Simulation summary

| compound | space group | case | theory | result |
|---|---|---|---|---|
| MoSi31 | Cm | - | DFT-r2SCAN | density 2.47 g/cm³; energy above competing phases 146 meV/atom; cohesive energy 4.60 eV/atom |
| nitrosyl fluoride | P212121 | start: HSE06 | GW (G₀W₀@HSE06) | calculated band gap 8.22 eV |
| Ag3AsSe4 | P-43m | - | DFT-r2SCAN | volume 26.2 Å³/atom |
| Mn4FeSi3 | P-31m | j: 1.0, double counting: fixed, kelvin: 600 | r2SCAN+DMFT at 600 K with J = 1 eV and a fixed double counting | magnetic ions' share of the states at the poorer edge of the gap by DMFT, taken as 0 if there is no gap or a wide band sets it 0.00 % |
| M-fergusonite lutetium niobate | - | - | DFT-HSE06 | calculated least direct gap 5.32 eV |
| RbZn4P3 | R-3m | - | DFT-r2SCAN | energy of formation -0.40 eV/atom |
| (3 1 6)-oriented Pd7InGe2 surface | I4/mmm | - | DFT-r2SCAN | surface energy 1.42 J/m2 |
| Rb3TaO4 | Pnma | - | DFT-r2SCAN | density 4.78 g/cm³; energy above competing phases -93 meV/atom; cohesive energy 5.11 eV/atom |
| AgCuHgGeS4 | I-4 | - | HSE06 with spin-orbit coupling where it matters, averaged at 300 K, over all directions | mean hole mass in HSE06 0.99 mₑ |
| MgZnSeS | P3m1 | - | r2SCAN+rVV10 | shear modulus 23 GPa; Young's modulus 61 GPa |
| Hf2ZrAl | P63/mmc | - | DFT-r2SCAN | density 9.22 g/cm³; energy above competing phases 220 meV/atom; cohesive energy 5.57 eV/atom; states at Fermi level 1.04 per eV per atom |
| defect chalcopyrite zinc thiogallate | - | - | DFT-HSE06 | calculated band gap 3.55 eV |
| Sr3TiO5 | I4/mcm | - | the Bethe-Salpeter equation (on r2SCAN's bands) | binding energy of the lowest singlet exciton by the Bethe-Salpeter equation 0.632 eV; height of the first bright exciton above the lowest singlet 257 meV; separation of the lowest singlet from the first that isn't dark 24 meV; total oscillator strength of the first bright exciton 0.70 per nm³; best-polarised oscillator strength of the first bright exciton 2.1 per nm³; height of the lowest singlet exciton above the lowest triplet 18.7 meV |
| V2SiO4 | Fd-3m | - | r2SCAN+U | largest atomic moment 2.14 μB; magnetisation 0.00 T; lead of parallel spins over the best other order -350 meV per magnetic atom |
| TiNb2C2 | R-3m | - | DFT-r2SCAN | density 6.83 g/cm³; energy above competing phases -13 meV/atom; cohesive energy 7.31 eV/atom; states at Fermi level 0.23 per eV per atom |
| La3Ru8B6 | Fmmm | - | DFT-r2SCAN | density 8.98 g/cm³; energy above competing phases 42 meV/atom; cohesive energy 6.32 eV/atom; states at Fermi level 0.70 per eV per atom |